DFT results

Al2NiPt (I-4m2, no. 119) / PBEsol / bulk modulus B_0: 186 GPa
Pd8NbHf3 (Immm, no. 71) / PBEsol / heat of formation: -0.71 eV per atom